First-principles data

According to HSE06 on r²SCAN+rVV10 geometries, the tetragonal polymorph of ZrO₂ (P42/nmc) with tin replacing 6.25% of the host cations (clamped to the polar phase's (001) plane at -2% biaxial strain, in its own lowest orientation, one quasi-random Zr30Sn2O64 cell) (remark: not checked against measurements) has an offset of the highest occupied level from that of the polar Pca2_1 film, aligned at the anions of -0.11 eV and a CBO with respect to the polar Pca21 film, aligned at the anions of 0.14 eV.

According to DD-PBE0 on HSE06 geometries, the C–Y complex (C_O–Y_Al) in alpha-Al₂O₃ (charge +3, spin 1/2, about C1 symmetry, nucleus: Y with 9 O at 2.01 to 3.01 Å and 1 C at 2.31 Å, part of the defect, 2.31 Å from the atom with the most spin) has an integrated spin magnetization in the atom's Voronoi volume of 0.036 electrons.

According to harmonic transition-state theory on rev-vdW-DF2, the ligand-loss step Al(CH₃CH(CH₂)CH₃)F_ads → AlF_ads + CH₃CH(CH₂)CH₃_ads on the Al/Ru-terminated RuAl(110) slab (remark: this method missed its lab check on barriers) has a log10 k_fwd (s⁻¹) at 200 °C of 12.4, a log10 k_fwd (s⁻¹) at 300 °C of 12.5, a log10 k_fwd (s⁻¹) at 400 °C of 12.5 and a 300 °C reverse rate constant per site at unit coverages, log10(k/s⁻¹) of 8.4.

According to HSE06 on r²SCAN geometries, an O atom (bonded to 3 Ga; 3.35 Å from the defect) at interstitial H (charge +1; as a hydroxyl; nearest metals Ga at 2.4 Å, Zn at 2.5 Å, Ga at 3.0 Å, Ga at 3.1 Å and Ga at 3.2 Å) in amorphous Ga-Zn-O with Ga:Zn = 5:1 (remark: such values missed their lab check; a learned potential made the glass) has a ¹⁷O quadrupole coupling C_Q (eQV_zz/h) of 4.44 MHz.

According to PBE0-D3(BJ)/SMD//B3LYP-D4 with no outer waters and a literature proton hydration energy, the aqueous-phase deprotonation reaction [Hf(C₃H₂O₄)(H₂O)₆]²⁺ → [Hf(C₃H₂O₄)(OH)(H₂O)₅]⁺ + H⁺ (ligand, in any protonation state: malonate) (remark: the same calculation in ωB97M-V/SMD missed its lab check; the method's mean absolute error on like measurements is 4.1 log units) has a −log₁₀ Ka (T = 25 °C) of 0.9.

According to RPBE, an ordered alloy formed by replacing 1 out of every 8 P atoms with C in indium phosphide InP [F-43m, #216] (neutral In8P7C cell of symmetry F-43m, in shear on (111) along [11-2], other stresses relaxed) (remark: not checked against measurements; earlier instabilities weren't tested) has an ideal shear strength (first maximum of the true stress) of 4.06 GPa, a critical engineering shear strain at the stress peak of 36.8 % and a relative change in theoretical shear strength compared with the undoped material of -7.9 %.

At the r²SCAN+rVV10//rev-vdW-DF2 level, the reaction SiH3Cl* → SiH3* + Cl* on Ni/Si-terminated NiSi(111) precovered with 2.6 PF3 per nm² (1.16 nm² cell) (remark: the same calculation in rev-vdW-DF2 missed its lab check on clean surfaces' barriers; an adsorbed state may be short-lived) shows an activation energy (Ea) relative to the adsorbed reactant state of 0.60 eV.

At the GGA-PBEsol level, a random distribution of Cl on the Al sublattice of tetragonal CuAl₂ intermetallic [I4/mcm, #140] (2.9 per 100 lattice sites, or 4% of the Al sites) (remark: many defects may have changed form on relaxing) shows a density of states at the Fermi level of 0.32 states/(eV atom).

According to ωB97X-D3(BJ), the reactant complex of the gas-phase abstraction Rh(EtCp)(chd) + Br → Rh(cyclo[C(CHCH3)CHCHCHCH])(chd) + HBr (doublet; chd: 1,3-cyclohexadiene) has an entropy change from the isolated reactants at 298 K and 1 bar of -121.7 J/(mol K), a Rh–Br distance for the extra bond between the two reactants of 2.63 Å, a Rh–Br Mayer BO (additional inter-reactant bond) of 0.66, a q_Hirshfeld (first reactant fragment) of 0.37 e and a net spin population on the first reactant fragment of 0.84.

At the HSE06 on r²SCAN geometries level, an O atom (bonded to 1 In and 2 Ga; 3.36 Å from the defect) at interstitial H (charge -1; as H on metal; nearest metals Ga at 1.5 Å, Ga at 3.0 Å, Ga at 3.0 Å, Ga at 3.2 Å and Ga at 3.3 Å) in amorphous In-Ga-O with In:Ga = 1:5 (remark: such values missed their lab check; a learned potential made the glass; usually not the lowest form at this charge) shows a ¹⁷O quadrupole coupling C_Q (eQV_zz/h) of 5.46 MHz.

According to PBEsol on rescaled r²SCAN geometries, an isolated [0001] nanowire with a diameter of 0.82 nm, made of hexagonal Al₃Ir intermetallic [P6₃/mmc, #194] (27 atoms per repeat, as Al20Ir7, 300 K, current along the wire) (remark: not checked against measurements; partly reconstructed from the ideal cut) has a Sharvin conductance of 2.43 G₀, an area-specific ballistic conductance G_bal/A of 0.353 ×10¹⁵ S/m², a ballistic conductance per unit area relative to bulk of 0.901 and a bulk-normalized conductivity (CRTA, same τ as bulk) of 0.690.

According to LAK on r²SCAN geometries, a hydroxyl's H at interstitial H (charge -1; with two electrons trapped on metals) in a-InGaZnO₄ model prepared by cooling at 270 K/ps (remark: such values missed their lab check, which had only other elements; a learned potential made the glass; some sites may ionize in a larger cell; some sites aren't minima in HSE06; most sites include a lasting rearrangement of the glass; most sites are probably less stable than at charge +1) has a mean abs(C_Q) for ²H over 34 sites of 0.244 MHz, a minimum magnitude of the ²H quadrupolar coupling constant C_Q over 34 sites of 0.100 MHz, a ²H nuclear quadrupole coupling constant C_Q (absolute value, maximum over 34 sites) of 0.319 MHz and a spread (1 s.d.) in the absolute value of the nuclear quadrupole coupling constant C_Q of ²H among 34 sites of 0.053 MHz.